With Stillinger-Weber (force field), we obtain for Cd2ZnTe3 in I-4m2 (at 2 GPa) a volume of 30.7 Å³ per atom.
Calculations on AgCu3As4S4 in Pm with PET-OMat-S (machine-learned potential) yield a volume of 20.7 Å³ per atom.